A (1 3 2) slab of orthorhombic Cd$_3$TeS$_2$ (Fdd2) (Cd$_3$TeS$_2$ termination above Cd$_3$TeS$_2$) was studied in r2SCAN+rVV10, where its mean E$_{surf}$ equals 0.48 J m⁻² and its average isotropic surface stress (positive = tensile) equals 0.2 N/m.

A (0 1 0) slab of orthorhombic ordered ZnTe$_{0.8}$S$_{0.2}$ (Imm2) (Te termination above Zn and Zn and, on the other side, Te termination above Zn and ZnS) was studied in r2SCAN+rVV10, where its mean E$_{surf}$ equals 0.43 J m⁻² and its average isotropic surface stress (positive = tensile) equals 0.5 N/m.

Within DFT (r2SCAN), a (1 1 0) slab of cubic Laves phase Pd$_2$Sr (SrPd termination above Pd and, on the other side, Pd termination above SrPd) is found to have a mean E$_{surf}$ of 1.20 J m⁻² and an average isotropic surface stress (positive = tensile) of 0.6 N/m.

Within r2SCAN+U, the (001) surface of MgCoP4O12 (C2/c) (ending in O over O and O and, on the other side, ending in 2 O over O) is found to have a mean E$_{surf}$ of 0.92 J m⁻², an occupied surface-state energy relative to the VBM of 0.21 eV, an E$_{CBM}$ − E$_{SS}$ (lowest unoccupied surface state) of 0.17 eV and an average isotropic surface stress (positive = tensile) of -0.2 N/m.

Within DFT (r2SCAN), a (10-11) slab of InHf$_2$C MAX phase (P6$_3$/mmc) (Hf termination above C and, on the other side, In termination above Hf and C) is found to have a mean E$_{surf}$ of 2.08 J m⁻² and an average isotropic surface stress (positive = tensile) of 1.8 N/m.

Within DFT (r2SCAN), a (1 1 0) slab of cubic Pd$_3$YS$_4$ (Pm-3n) (half a plane of Pd termination above PdS$_2$ and, on the other side, half a plane of Pd termination above YS$_2$) is found to have a mean E$_{surf}$ of 0.89 J m⁻² and an average isotropic surface stress (positive = tensile) of 1.1 N/m.

Within DFT (r2SCAN), a (0001) slab of shandite Sn$_2$Rh$_3$S$_2$ (Sn termination above S and, on the other side, S termination above Rh$_3$Sn) is found to have a mean E$_{surf}$ of 0.62 J m⁻² and an average isotropic surface stress (positive = tensile) of 1.3 N/m.

Within DFT (r2SCAN), a (0 0 1) slab of triclinic Ru$_3$Sr$_2$O$_{10}$ (P-1) (half a plane of O termination above half a plane of Ru, half a plane of O and Sr) is found to have a mean E$_{surf}$ of 0.80 J m⁻², an E$_{CBM}$ − E$_{SS}$ (lowest unoccupied surface state) of 0.11 eV and an average isotropic surface stress (positive = tensile) of 0.6 N/m.

Within DFT (r2SCAN), a (0 0 1) slab of monoclinic Cu$_8$O$_7$ (Cm) (O termination above O and 4 Cu and, on the other side, 2 O termination above 3 Cu) is found to have a mean E$_{surf}$ of 0.80 J m⁻² and an average isotropic surface stress (positive = tensile) of 0.7 N/m.

A (0 0 1) slab of orthorhombic Sn$_3$CaBa (Cmce) (2 Ba termination above BaSn and, on the other side, BaSn termination above 2 Sn) was studied in DFT (r2SCAN), where its mean E$_{surf}$ equals 0.61 J m⁻² and its average isotropic surface stress (positive = tensile) equals 0.4 N/m.

Within DFT (r2SCAN), a (1 0 1) slab of tetragonal CdCu$_2$O$_4$ (I4$_1$/a) (half a plane of O termination above O and Cd and, on the other side, half a plane of O termination above O and O) is found to have a mean E$_{surf}$ of 1.61 J m⁻² and an average isotropic surface stress (positive = tensile) of 0.3 N/m.

A (10-11) slab of rhombohedral IrBa$_4$O$_6$ (R-3c) (half a plane of Ba termination above 2 O and, on the other side, half a plane of Ba termination above O) was studied in DFT (r2SCAN), where its mean E$_{surf}$ equals 1.01 J m⁻² and its average isotropic surface stress (positive = tensile) equals 0.1 N/m.

Within r2SCAN+U, a (11-23) slab of rhombohedral BiCr$_3$B$_4$O$_{12}$ (R32) (O (out of BO) termination above half a plane of B, Bi, half a plane of O, O, O (out of 3 O), half a plane of Cr, BO, 2 O, half a plane of O and Cr and, on the other side, half a plane of O termination above half a plane of Cr, B, 2 O (out of 3 O), half a plane of O, O, half a plane of B, Cr, 2 O, 2 O, B (out of BO) and 2 Cr) is found to have a mean E$_{surf}$ of 1.23 J m⁻², an occupied surface-state energy relative to the VBM of 0.40 eV, an E$_{CBM}$ − E$_{SS}$ (lowest unoccupied surface state) of 1.19 eV and an average isotropic surface stress (positive = tensile) of 1.0 N/m.

A (1 0 0) slab of tetragonal Pd$_4$CaSr$_2$Sb$_3$ (P-4m2) (SrCaPd$_2$Sb termination above SrPd$_2$Sb$_2$ and, on the other side, SrPd$_2$Sb$_2$ termination above SrCaPd$_2$Sb) was studied in DFT (r2SCAN), where its mean E$_{surf}$ equals 0.84 J m⁻² and its average isotropic surface stress (positive = tensile) equals 0.9 N/m.

A (0 1 -1) slab of triclinic TeS (P1) (TeS termination above S and, on the other side, S termination above Te) was studied in r2SCAN+rVV10, where its mean E$_{surf}$ equals 0.37 J m⁻² and its average isotropic surface stress (positive = tensile) equals 0.1 N/m.

Within DFT (r2SCAN), a (0001) slab of hexagonal Ni$_2$Ge (P6$_3$/mmc) (NiGe termination above Ni and, on the other side, Ni termination above NiGe) is found to have a mean E$_{surf}$ of 1.47 J m⁻² and an average isotropic surface stress (positive = tensile) of 2.1 N/m.

A (1 1 1) slab of cubic AlPtSi (F-43m) (Al termination above Pt and, on the other side, Si termination above Pt) was studied in DFT (r2SCAN), where its mean E$_{surf}$ equals 1.28 J m⁻² and its average isotropic surface stress (positive = tensile) equals 0.1 N/m.

A (0 1 1) slab of orthorhombic Ga$_9$Pt$_2$Y$_3$ (Immm) (Ga termination above Ga and Y and, on the other side, Ga termination above Y) was studied in DFT (r2SCAN), where its mean E$_{surf}$ equals 1.15 J m⁻² and its average isotropic surface stress (positive = tensile) equals 1.4 N/m.

A (1 0 1) slab of tetragonal Sn$_3$PdSr (I4mm) (half a plane of Sr termination above Sn and Pd and, on the other side, half a plane of Sr termination above Sn and Sn) was studied in DFT (r2SCAN), where its mean E$_{surf}$ equals 0.67 J m⁻² and its average isotropic surface stress (positive = tensile) equals 1.0 N/m.

Within DFT (r2SCAN), the (101) surface of Ca2MgRh4Ge3 (P-4m2) (ending in half a plane of Ca over RhGe and, on the other side, ending in half a plane of Ca over MgRh) is found to have a mean E$_{surf}$ of 1.32 J m⁻² and an average isotropic surface stress (positive = tensile) of 1.2 N/m.

Within DFT (r2SCAN), the (010) surface of Cu2ZnGeTe2S2 (Fmm2) (ending in ZnGeS2 over Cu2Te2 and, on the other side, ending in Cu2Te2 over ZnGeS2) is found to have a mean E$_{surf}$ of 0.34 J m⁻² and an average isotropic surface stress (positive = tensile) of 1.3 N/m.

Within DFT (r2SCAN), a (0 0 1) slab of tetragonal InVTi$_2$ (P4/mmm) (Ti termination above V and, on the other side, In termination above Ti) is found to have a mean E$_{surf}$ of 1.56 J m⁻² and an average isotropic surface stress (positive = tensile) of 2.4 N/m.

Within DFT (r2SCAN), a (0 0 1) slab of tetragonal Al$_2$HfGe (I4/mmm) (HfGe termination above 2 Al and, on the other side, 2 Al termination above HfGe) is found to have a mean E$_{surf}$ of 1.28 J m⁻² and an average isotropic surface stress (positive = tensile) of 2.6 N/m.

A (1 1 0) slab of L12 Pt$_3$Sc (ScPt termination above 2 Pt and, on the other side, 2 Pt termination above ScPt) was studied in DFT (r2SCAN), where its mean E$_{surf}$ equals 2.20 J m⁻² and its average isotropic surface stress (positive = tensile) equals 1.0 N/m.

A (1 0 0) slab of cubic Al$_{20}$V$_2$La (Fd-3m) (half a plane of Al termination above Al and, on the other side, half a plane of Al termination above 2 Al) was studied in DFT (r2SCAN), where its mean E$_{surf}$ equals 1.25 J m⁻² and its average isotropic surface stress (positive = tensile) equals 1.1 N/m.

A (1 1 -1) slab of α-KMo$_2$O$_{13}$P$_3$ (half a plane of K termination above O) was studied in r2SCAN+U, where its mean E$_{surf}$ equals 0.45 J m⁻², its E$_{CBM}$ − E$_{SS}$ (lowest unoccupied surface state) equals 0.17 eV and its average isotropic surface stress (positive = tensile) equals -0.4 N/m.

Within DFT (r2SCAN), the (001) surface of BaCe2FeS5 (I4/mcm) (ending in half a plane of S over Ce2S and, on the other side, ending in half a plane of S over BaFe) is found to have a mean E$_{surf}$ of 0.72 J m⁻² and an average isotropic surface stress (positive = tensile) of -0.2 N/m.

A (10-11) slab of hexagonal Ru$_7$Co (P-6m2) (CoRu termination above 2 Ru and, on the other side, 2 Ru termination above 2 Ru and 2 Ru) was studied in DFT (r2SCAN), where its mean E$_{surf}$ equals 3.13 J m⁻² and its average isotropic surface stress (positive = tensile) equals 3.3 N/m.

A (0001) slab of rhombohedral Co$_3$Ge$_2$ (R-3m) (3 Co termination above Ge and, on the other side, 2 Ge termination above 3 Co) was studied in DFT (r2SCAN), where its mean E$_{surf}$ equals 1.37 J m⁻² and its average isotropic surface stress (positive = tensile) equals 1.8 N/m.

A (1 1 0) slab of FeMgAg$_2$F$_7$ weberite (half a plane of F termination above F and F) was studied in r2SCAN+U, where its mean E$_{surf}$ equals 0.63 J m⁻², its occupied surface-state energy relative to the VBM equals 0.37 eV, its E$_{CBM}$ − E$_{SS}$ (lowest unoccupied surface state) equals 0.38 eV and its average isotropic surface stress (positive = tensile) equals 1.0 N/m.

A (0 1 1) slab of orthorhombic Zn$_2$Ir$_2$RuMgY$_3$ (Amm2) (Mg termination above YRuZn and, on the other side, Ir termination above Y) was studied in DFT (r2SCAN), where its mean E$_{surf}$ equals 1.39 J m⁻² and its average isotropic surface stress (positive = tensile) equals 1.3 N/m.

Within DFT (r2SCAN), a (10-10) slab of trigonal Ir$_2$NiF$_9$ (P321) (half a plane of NiF termination above F) is found to have a mean E$_{surf}$ of 0.69 J m⁻² and an average isotropic surface stress (positive = tensile) of -0.2 N/m.